Calculated properties

bare W(110), H2O adsorbed on a full inhibitor layer of CF3COOH (bound by CF3COOH → C2OF3* + O* + ½ H2; 3.4 per nm²), 1.48 nm² cell / r2SCAN+rVV10 / change in the cell's dipole moment on adsorption (positive if its positive end points outward): 0.26 e Å / adsorption-induced work function change: -0.31 eV / ZPE correction to E_ads: 0.10 eV / entropy of adsorption in the harmonic approximation at 250 °C and 1 bar: -145 J/(mol K)
amorphous SiO2 with 4.1 OH per nm², reaction O-H* + Cu(hfac)2 → O-Cu(hfac)* + Hhfac (Cu(hfac)2 = bis(hexafluoroacetylacetonato)copper) at a full inhibitor layer of (dimethylamino)trimethylsilane (bound by SiMe3(NMe2) + H* → SiC3H9* + C2H7N; 2.8 per nm²), 1.45 nm² cell / HSE06-D3(BJ)//r2SCAN+rVV10 (remark: not checked against measurements; crowded by its periodic images; one patch of a glass that a learned potential made; the slab has a lower form) / activation energy from the adsorbed state: 2.41 eV
bare amorphous HfO2, reaction Hf(NMe2)4 → Hf(NMe2)3* + NMe2* (Hf(NMe2)4 = tetrakis(dimethylamido)hafnium) at a full inhibitor layer of butanethiol (bound by BuSH → C4H9S* + H*; 0.8 per nm²), 1.19 nm² cell, gas at 10 Pa / transition-state theory on optB88-vdW//r2SCAN+rVV10 (remark: not checked against measurements; an unconfirmed saddle; one patch of a glass that a learned potential made; the product can fall back, so it assumes a further step that takes 1 s; with estimated vibrations) / log10 of the site-normalised net rate (s⁻¹) at 150 °C, parallel reactions not considered: -9.0 / log10 of the site-normalised net rate (s⁻¹) at 250 °C, parallel reactions not considered: -7.2 / log10 of the site-normalised net rate (s⁻¹) at 350 °C, parallel reactions not considered: -5.9
Ru(0001) slab carrying a complete H adlayer in the fcc hollows, reaction Ru(tmm)(CO)3 → Ru(tmm)(CO)2* + CO* (Ru(tmm)(CO)3 = tricarbonyl(trimethylenemethane)ruthenium), 1.01 nm² cell / r2SCAN+rVV10 / d_TS(Ru–C) of the bond cleaved in the reaction: 2.09 Å / lower bound for the imaginary normal-mode frequency of the first-order saddle point: 134 cm⁻¹ / zero-point energy of the transition state less that of the separated reactants: 0.01 eV
bare TiN(100), reaction Mo(cht)(CO)3 → C10H7MoO3* + H* (by C-H scission, on the surface's metal atoms; Mo(cht)(CO)3 = tricarbonyl(cycloheptatriene)molybdenum) at a full inhibitor layer of acetylacetone (enol) (bound by Hacac → C5H7O2* + ½ H2; 3.4 per nm²), less one molecule per cell,, 1.78 nm² cell, gas at 10 Pa / transition-state theory on optB88-vdW//r2SCAN+rVV10 (remark: not checked against measurements; an unconfirmed saddle; with estimated vibrations) / decadic logarithm of the rate coefficient in s⁻¹ for reaction out of the adsorbed state at 250 °C: -8.0
bare (110) face of copper, reaction HfCl4 → HfCl3* + Cl* at a full inhibitor layer of aniline (bound by aniline → C6H6N* + ½ H2; 3.7 per nm²), 1.08 nm² cell, gas at 10 Pa / transition-state theory on optB88-vdW//r2SCAN+rVV10 (remark: not checked against measurements; from a constrained structure, not a true saddle; the inhibitors move aside, over an unknown barrier; with estimated vibrations) / Arrhenius activation energy of the reaction from the adsorbed state at 250 °C: 1.01 eV / decadic logarithm of the rate coefficient in s⁻¹ for reaction out of the adsorbed state at 250 °C: 3.4 / log10 k_r (reverse reaction, k_r in s⁻¹) at 250 °C: 4.1 / log10(r_fwd / s⁻¹) per site at 250 °C, reverse reaction neglected: -4.0